Simulation summary

r2SCAN + Landauer transport predicts that the fcc iridium (111) junction with a 2-atomic-plane hcp titanium (0001) liner (listed from the bottom up, matched at 16:13:16 surface cells, strained by up to 1.8%, each crystal's close-packed rows turned from the last one's by 14° then 14°, the two leads aligned) (remark: this method missed its lab check on sharp joins of pure metals; an idealized interface; a layer is distorted or partly rebuilt; a lower structure may exist) has a RA of 1.87 fΩ m², an electron reflection coefficient R (mean) of 78.0 % and an areal Landauer conductance of 0.4173 ×10¹⁵ S/m².
ωB97M(2)//PBE0-D3(BJ) gives the gas-phase reaction TaHF4 → TaF3 + HF (remark: not checked against measurements) a reaction enthalpy at 298 K of 277.2 kJ mol⁻¹.
r2SCAN+rVV10//rev-vdW-DF2 predicts that the fragmentation of surface-bound SiCl₂N(CH₃)₂ into surface-bound N(CH₃)₂ and SiCl₂ on the Si-terminated (021) plane of C49-type TiSi₂ (a shortest, b longest) (remark: not checked against measurements) has a ΔrE for separately adsorbed species of -0.49 eV.
r2SCAN + T-matrix and Boltzmann transport gives Zn on B's site in BN (F-43m) (charge -1, no free-carrier scattering, 1e20 defects/cm³) (remark: this method missed its lab check on dopants that give free carriers; the defect's scattering is probably a little low) a lattice thermal conductivity at room temperature with defect scattering from force-constant changes only of 497 W/m-K.
DFT-r2SCAN predicts that a regular Si atom (as a self-trapping site) near the interface of monoclinic HfO2(001) on amorphous SiO2 (0.6 Å into the amorphous SiO2 from interface 1, at a site bonded to 4 O) (remark: one site in one model; a metastable level in HSE06; includes a wider rearrangement of the stack; the carrier is trapped on other atoms nearby; the same calculation in HSE06 missed its lab check) has a thermodynamic transition level ε(-1/-2) referenced to the valence band maximum of monoclinic HfO₂ of 3.93 eV.
r2SCAN + T-matrix and Boltzmann transport predicts that a Ge_Al center in cubic aluminium phosphide (charge +1, no free-carrier scattering, 1e20 defects/cm³) (remark: this method missed its lab check on dopants that give free carriers; the defect's scattering is probably a little low) has a mean phonon relaxation rate due to defect scattering at 1 THz of 0.11 ns⁻¹, a mean phonon relaxation rate due to defect scattering at 1.5 THz of 0.65 ns⁻¹, a mean phonon relaxation rate due to defect scattering at 2 THz of 2.6 ns⁻¹, a mean phonon relaxation rate due to defect scattering at 3 THz of 33 ns⁻¹, a mean phonon relaxation rate due to defect scattering at 4 THz of 62 ns⁻¹ and a mean phonon relaxation rate due to defect scattering at 6 THz of 31 ns⁻¹.
ωB97M-V//ωB97X-D3(BJ) predicts that the gas-phase dissociative ionization e⁻ + InH(OtBu) → In(OtBu) + H⁺ + 2 e⁻ (remark: not checked against measurements) has a thermochemical threshold at 0 K of 14.37 eV.
r2SCAN+rVV10 gives a shorted capacitor of wurtzite Al0.67Sc0.33N (0001) between Co-ended CoAl(001) electrodes (8 cation planes thick, ordered alloy with zigzag chains of the rarer cation, CsCl-type CoAl strained to fit the film, abrupt single-domain model, at the interface that the polarization points away from) (remark: not checked against measurements) a Sc(film)–Co(electrode) contacts per unit interface area of 12.1 per nm², a shortest Sc(film)–Co(electrode) distance of 2.59 angstrom, an interatomic distance averaged over Sc(film)···Co(electrode) contacts of 2.96 angstrom, a Sc(film)–Al(electrode) contacts per unit interface area of 1.2 per nm², a shortest Sc(film)–Al(electrode) distance of 3.44 angstrom and an interatomic distance averaged over Sc(film)···Al(electrode) contacts of 3.44 angstrom.
r2SCAN+rVV10 gives one Se atom on free-standing monolayer h-BN with a divacancy (where it lands) a guest harmonic frequency ω (highest mode, sheet held rigid) of 278 cm⁻¹, a 2nd highest guest harmonic frequency in the rigid-sheet approximation of 271 cm⁻¹ and a harmonic vib. freq. of the guest (3rd highest, fixed host) of 170 cm⁻¹.
HSE06+rVV10 on r2SCAN+rVV10 geometries gives single K atom on freestanding pristine monolayer 1T-PtSe₂ (remark: not checked against measurements; may not be converged) an Eb for penetration through the sheet, from the landing site of 4.90 eV.
r2SCAN+rVV10 predicts that P42/nmc tetragonal Hf₀.₅Zr₀.₅O₂, Sc on 6.25% of cation sites, compensating O vacancies on 1.56% of O sites (clamped to the polar phase's (001) plane at 0% biaxial strain, in its own lowest orientation, one quasi-random Hf15Zr15Sc2O63 cell) (remark: this method missed its lab check) has an energy relative to the polar o-phase (Pca2_1) film of 40.4 meV per formula unit.
transition-state theory on rev-vdW-DF2//r2SCAN+rVV10 predicts that HfCl4 adsorbed on a full inhibitor layer of acetic acid (bound by AcOH + OH* → C2H3O2* + H2O; 3.9 per nm²), less one molecule per cell, on amorphous Ta₂O₅ with 4.7 OH per 100 Å² of surface (1.27 nm² cell) (remark: not checked against measurements; one patch of a glass that a learned potential made; the slab has a lower form; with estimated vibrations) has a molecular desorption activation energy from the local Arrhenius slope at 250 °C of 1.71 eV, a log10 k_des (k_des in s⁻¹) for desorption of the intact molecule at 150 °C of -2.9, a log10 k_des (k_des in s⁻¹) for desorption of the intact molecule at 250 °C of 1.0 and a log10 k_des (k_des in s⁻¹) for desorption of the intact molecule at 350 °C of 3.7.
r2SCAN + harmonic transition-state theory predicts that an O vacancy near the interface of amorphous HfO2 on amorphous In2O3 (6.5 Å into the amorphous In2O3 from interface 1, total charge +1, reaction: H in the O vacancy → the vacancy + H on a nearby anion) (remark: one path at one site in one model; only H's modes are counted; no tunnelling; not checked against measurements) has a KIE (kH/kD) of the forward reaction at 125 °C of 1.6, a KIE (kH/kD) of the forward reaction at 400 °C of 1.5, a deuterium kinetic isotope effect (kH/kD) for the backward reaction at 125 °C of 4.7 and a deuterium kinetic isotope effect (kH/kD) for the backward reaction at 400 °C of 2.5.
DFT-r2SCAN gives vacancy-mediated migration of Cu in trigonal tungsten semicarbide (W₂C) (P3̄1m) (on W's site, paired with a vacancy of W) a QB(Cu, TS) from Bader charge analysis of 0.18 e, a Cu magnetic moment at the saddle point of 0.0 μ_B, a V_rel (saddle point) of -5.9 Å³, a shortest Cu-C interatomic distance at the saddle point of 2.12 angstrom and a shortest Cu-W interatomic distance at the saddle point of 2.64 angstrom.
HSE06 ΔSCF on r2SCAN+rVV10 geometries gives a Cl atom (in Cl3Si; bonded to Si; accepting an H bond from O; one of 3 alike) of the adsorbed product of the step O-H* + SiCl4 → O-SiCl3* + HCl on hydroxylated α-Al₂O₃(0001) slab carrying 15.3 bridging OH groups per square nanometer of surface (coverage 0.73 per nm²) (remark: not checked against measurements; the product may have lower forms) a Cl 2p3/2 binding energy minus that of Cl bonded to Si in gaseous SiCl₄ of -2.10 eV.
HSE06 on r2SCAN geometries gives an O atom (bonded to 1 In, 1 Ga and 2 Zn; 3.67 Å from the defect) at an O vacancy holding two H (charge 0; as two H on metals; the missing O was bonded to 1 In and 3 Zn; nearest metals Zn at 1.8 Å, In at 2.1 Å, Zn at 2.1 Å, Zn at 2.6 Å and Zn at 3.5 Å) in amorphous In-Ga-Zn oxide (In:Ga:Zn = 1:1:2) (remark: such values missed their lab check; a learned potential made the glass; the sign means little, as η is near 1) a NQCC C_Q for ¹⁷O of -2.12 MHz.
ωB97M-V/SMD//B3LYP-D4 with 12 explicit outer waters predicts that aqueous [Pd(C3H4N2)(OH)(H2O)2]⁺ (square planar, singlet, ligand bound by 1 ring N, protonated at ring N; ligand, in any protonation state: imidazole) has a total IAO charge on the outer water molecules of 0.18 e.
PBE0-D3(BJ)/SMD//B3LYP-D4 with no outer waters predicts that the aqueous conversion of [Ag(NO3)(H2O)3] (distorted tetrahedral, singlet, ligand bound by 1 O) to [Ag(NO3)(H2O)2] (seesaw, singlet, ligand bound by 2 O) (balanced by liquid water; ligand, in any protonation state: nitrate) (remark: not checked against measurements) has a Gibbs energy change under standard-state conditions at 25 °C of -8.4 kJ mol⁻¹.
PBE0-D3(BJ)//ωB97X-D3(BJ) predicts that the gas-phase dissociative electron attachment e⁻ + TiF2(NMe2) → TiF2 + NMe2⁻ (remark: not checked against measurements) has a thermochemical threshold at 0 K of 3.18 eV.
r2SCAN+rVV10 predicts that HF on a fluorinated bixbyite In₂O₃(111) slab with 3.4 F in bridging sites per nm² (coverage 0.56 per nm², intact) (remark: not checked against measurements; partly dissociated, with a bond stretched by over 18%; at best metastable, as a reacted form is lower in r2SCAN+rVV10; a bond of the surface opens) has an adsorption energy E_ads (negative = exothermic) of -1.16 eV.
DFT-r2SCAN predicts that the fcc Cu(001) / Al-terminated L12 Al3Sc(001) junction (listed from the bottom up, matched at 13:5 surface cells, strained by up to 0.1%, each crystal's close-packed rows turned from the last one's by 15°) (remark: an idealized interface) has an interfacial layer separation between the bottom Cu and the top Al₃Sc of 1.97 angstrom, a d_min(Cu–Al) across the lower Cu/upper Al₃Sc interface of 2.34 angstrom and a d_min(Cu–Sc) across the lower Cu/upper Al₃Sc interface of 3.83 angstrom.
DFT-r2SCAN predicts that Si substituting for In close to the interface between amorphous Al₂O₃ and bixbyite In₂O₃(001) (3.7 Å into the bixbyite In2O3 from interface 1) (remark: one site in one model; shallow levels aren't counted) has a thermodynamically stable charge state for all Fermi levels in the gap of bixbyite In₂O₃ of 1 e.
RPBE on PBEsol geometries predicts that Pt_W at the 1/2⟨111⟩ screw dislocation in cubic wolfram (W) (Im3̄m) (Burgers vector 1/2⟨111⟩, line along ⟨111⟩, one defect per 8.2 Å of line) (remark: the same calculation in r2SCAN missed its lab check) has an Eb to the dislocation, positive if attractive of 1.30 eV.
r2SCAN+rVV10 gives a C atom (in C2H6ClSi; bonded to 3 H and Si; one of 2 alike) of the adsorbed product of the step N-H* + SiMe3Cl → N-SiMe2Cl* + CH4 on (0001) surface of β-Si₃N₄ with NH₂ and NH coverages of 6.0 and 6.0 nm⁻² (coverage 0.67 per nm²) (remark: the product may have lower forms) a C–H bond length of 1.09 angstrom, a C–Si bond length of 1.86 angstrom and a vertical offset Δz from the highest non-H atom of the pre-adsorption surface of 2.4 angstrom.